formula	space group	system	method	remark	result	observed
(110) ordered Mg0.25Cd0.5Zn0.25Te surface	I-4, No. 82	-	band alignment in G0W0 (on r²SCAN's bands)	-	G0W0 ionization potential 6.51 eV; electron affinity from one-shot GW 4.16 eV; E_CBM − E(H⁺/H₂) at pH 7 (G0W0, vacuum energy scale) -0.13 eV; G0W0 driving force for oxygen evolution at pH 7 1.26 eV; limiting overpotential available for splitting neutral water at the most stable facet from one-shot GW -0.13 eV	-
orthorhombic LaScO3	Pnma	(100) surface, against: SiC	G0W0 from r²SCAN, with the vacuum from r²SCAN	-	G0W0 ionization potential 7.24 eV; electron affinity from one-shot GW 0.26 eV	-
defect chalcopyrite ZnGa2Se4	I-4	(100) surface	band alignment in G0W0 (on r²SCAN's bands)	about 0.4 eV less on a face of like energy	G0W0 ionization potential 7.56 eV; electron affinity χ of the lowest-energy surface from G_0W_0 4.62 eV	-
Hg2Sb3Cl	C2/c	(110) surface, atoms: as cut	band alignment in G0W0 (on r²SCAN's bands)	-	G0W0 ionization potential 5.50 eV; electron affinity from one-shot GW 4.39 eV	-
(010) BeGeAsP surface	Cc, No. 9	-	band alignment in G0W0 (on r²SCAN's bands)	-	G0W0 ionization potential 5.98 eV; electron affinity χ of the lowest-energy surface from G_0W_0 4.40 eV	-
(101) SrAu2F8 surface	I422, No. 97	-	G0W0 from r²SCAN, with the vacuum from r²SCAN	-	G0W0 ionization potential 11.50 eV; electron affinity from one-shot GW 4.96 eV	-
(010) In2Te2Se surface	Cc, No. 9	-	band alignment in G0W0 (on r²SCAN's bands)	-	G0W0 ionization potential 6.24 eV; electron affinity χ of the lowest-energy surface from G_0W_0 4.33 eV	-
(110) ordered Cd0.25Zn0.75Te surface	P-43m, No. 215	-	band alignment in G0W0 (on r²SCAN's bands)	-	G0W0 ionization potential 6.22 eV; electron affinity χ of the lowest-energy surface from G_0W_0 3.95 eV	-
LiGaO2	Pna21	(010) surface	band alignment in G0W0 (on r²SCAN's bands)	-	G0W0 ionization potential 8.87 eV; electron affinity χ of the lowest-energy surface from G_0W_0 2.65 eV	-
(0001) Bi2Mg2Te5 surface	P-3m1, No. 164	against: Si	band alignment in G0W0 (on r²SCAN's bands)	-	G0W0 ionization potential 5.35 eV; electron affinity from one-shot GW 4.30 eV; G₀W₀ quasiparticle conduction-band discontinuity at the lowest-energy face with respect to Si 0.31 eV; G₀W₀ hole barrier Φh from Si at the lowest-energy surface -0.58 eV; G0W0 min(CBO, VBO) vs. Si -0.58 eV	-
MgZn4Te5	P3m1	(10-10) surface	band alignment in G0W0 (on r²SCAN's bands)	-	G0W0 ionization potential 6.34 eV; electron affinity from one-shot GW 3.70 eV	-
(100) As2TeSe2 surface	C2/m, No. 12	-	band alignment in G0W0 (on r²SCAN's bands)	-	G0W0 ionization potential 5.42 eV; electron affinity χ of the lowest-energy surface from G_0W_0 4.66 eV	-
(001) BaGe2O5 surface	Cmce, No. 64	-	band alignment in G0W0 (on r²SCAN's bands)	-	G0W0 ionization potential 6.50 eV; electron affinity χ of the lowest-energy surface from G_0W_0 1.80 eV	-
(10-1) Sr3Ga3N5 surface	P-1, No. 2	-	band alignment in G0W0 (on r²SCAN's bands)	about 0.5 eV more on a face of like energy	G0W0 ionization potential 3.67 eV; electron affinity from one-shot GW 0.85 eV; G0W0 driving force for oxygen evolution at pH 7 -1.59 eV; limiting overpotential available for splitting neutral water at the most stable facet from one-shot GW -1.59 eV	-
(01-18) ordered Hg0.5Cd0.5Se0.5S0.5 surface	R3m, No. 160	-	band alignment in G0W0 (on r²SCAN's bands)	-	G0W0 ionization potential 6.24 eV; electron affinity from one-shot GW 5.62 eV	-
CsBiHgTe3	Cmcm	(100) surface, atoms: as cut, against: water	band alignment in G0W0 (on r²SCAN's bands)	-	G0W0 ionization potential 5.69 eV; electron affinity from one-shot GW 4.47 eV; E_CBM − E(H⁺/H₂) at pH 7 (G0W0, vacuum energy scale) -0.45 eV; G0W0 driving force for oxygen evolution at pH 7 0.43 eV; G0W0 limiting driving force for water splitting at pH 7 -0.45 eV	-
cubic BaSnO3	Pm-3m	(100) surface	band alignment in G0W0 (on r²SCAN's bands)	from the mean of two faces 2.0 eV apart	G0W0 ionization potential 6.28 eV; electron affinity from one-shot GW 3.19 eV	BaSnO3 (Pm-3m): ionisation energy 7.01 eV, electron affinity 3.91 eV
(110) Aurivillius-phase SrBi2Ta2O9 surface	Cmc21, No. 36	against: CdTe	band alignment in G0W0 (on r²SCAN's bands)	-	G0W0 ionization potential 7.71 eV; electron affinity from one-shot GW 3.58 eV; E_CBM − E_CBM(CdTe) at the G₀W₀ level 0.91 eV; G₀W₀ VBO for holes coming from CdTe 1.42 eV; G0W0 barrier min(Φe, Φh) for injection from CdTe 0.91 eV	SrBi2Ta2O9 (Cmc21): electron affinity 3.4 eV (film, XPS)
Na2HgTe2	Ibam	(101) surface, atoms: as cut	band alignment in G0W0 (on r²SCAN's bands)	-	G0W0 ionization potential 5.38 eV; electron affinity from one-shot GW 3.81 eV	-
(001) KSmGeSe4 surface	P21, No. 4	-	band alignment in G0W0 (on r²SCAN's bands)	4f levels left out	G0W0 ionization potential 5.08 eV; electron affinity from one-shot GW 1.92 eV; E_CBM − E(H⁺/H₂) at pH 7 (G0W0, vacuum energy scale) 2.11 eV; G0W0 driving force for oxygen evolution at pH 7 -0.17 eV; limiting overpotential available for splitting neutral water at the most stable facet from one-shot GW -0.17 eV	-
(010) CsSmCdTe3 surface	Cmcm, No. 63	-	band alignment in G0W0 (on r²SCAN's bands)	4f levels left out	G0W0 ionization potential 3.80 eV; electron affinity from one-shot GW 0.96 eV	-
Na2AgSb	Cmcm	(110) surface, against: InP	band alignment in G0W0 (on r²SCAN's bands)	-	G0W0 ionization potential 4.00 eV; electron affinity from one-shot GW 2.77 eV; E_CBM − E_CBM(InP) at the G₀W₀ level 1.77 eV; G₀W₀ VBO for holes coming from InP -1.98 eV; G0W0 barrier min(Φe, Φh) for injection from InP -1.98 eV	-
(110) ordered CdGe0.5Si0.5As2 surface	I-4, No. 82	-	band alignment in G0W0 (on r²SCAN's bands)	-	G0W0 ionization potential 5.66 eV; electron affinity χ of the lowest-energy surface from G_0W_0 4.64 eV	-
(0001) ZrMo2O8 surface	P-3m1, No. 164	-	band alignment in G0W0 (on r²SCAN's bands)	-	G0W0 ionization potential 10.28 eV; electron affinity χ of the lowest-energy surface from G_0W_0 4.99 eV	-
(001) BiScS3 surface	Pnma, No. 62	against: InP	band alignment in G0W0 (on r²SCAN's bands)	-	G0W0 ionization potential 6.82 eV; electron affinity from one-shot GW 4.45 eV; G₀W₀ CBO vs. InP at the lowest-energy facet 0.09 eV; G0W0 valence band offset (hole barrier) from InP at the most stable surface 0.84 eV; G0W0 barrier min(Φe, Φh) for injection from InP 0.09 eV	-
(210) Zn2SiO4 phase III surface	-	-	band alignment in G0W0 (on r²SCAN's bands)	-	G0W0 ionization potential 9.55 eV; electron affinity χ of the lowest-energy surface from G_0W_0 3.71 eV	-
(110) Nd2Pt2O7 surface	Fd-3m, No. 227	-	band alignment in G0W0 (on r²SCAN's bands)	a learned potential puts a cut that couldn't be used 0.15 J/m² lower; 4f levels left out	G0W0 ionization potential 5.87 eV; electron affinity χ of the lowest-energy surface from G_0W_0 3.22 eV	-
(110) YBO3 surface	Cmcm, No. 63	-	band alignment in G0W0 (on r²SCAN's bands)	-	G0W0 ionization potential 8.06 eV; electron affinity from one-shot GW -0.19 eV	-
(100) SrSnO2 surface	Pmmn, No. 59	atoms: as cut	band alignment in G0W0 (on r²SCAN's bands)	-	G0W0 ionization potential 5.44 eV; electron affinity from one-shot GW 3.01 eV	-
(010) SrCaSn surface	Pnma, No. 62	against: InP	band alignment in G0W0 (on r²SCAN's bands)	-	G0W0 ionization potential 3.76 eV; electron affinity from one-shot GW 3.00 eV; E_CBM − E_CBM(InP) at the G₀W₀ level 1.53 eV; G₀W₀ VBO for holes coming from InP -2.22 eV; G0W0 barrier min(Φe, Φh) for injection from InP -2.22 eV	-
(102) defect chalcopyrite ZnAl2Te4 surface	-	atoms: as cut, against: ZnTe	band alignment in G0W0 (on r²SCAN's bands)	-	G0W0 ionization potential 6.28 eV; electron affinity from one-shot GW 3.32 eV; E_CBM − E_CBM(ZnTe) at the G₀W₀ level 0.22 eV; G₀W₀ VBO for holes coming from ZnTe 0.09 eV; G0W0 barrier min(Φe, Φh) for injection from ZnTe 0.09 eV	-
(0001) BiGeTe3 surface	R-3, No. 148	against: InP	band alignment in G0W0 (on r²SCAN's bands)	-	G0W0 ionization potential 5.59 eV; electron affinity from one-shot GW 4.65 eV; G₀W₀ CBO vs. InP at the lowest-energy facet -0.11 eV; G0W0 valence band offset (hole barrier) from InP at the most stable surface -0.40 eV; G0W0 barrier min(Φe, Φh) for injection from InP -0.40 eV	-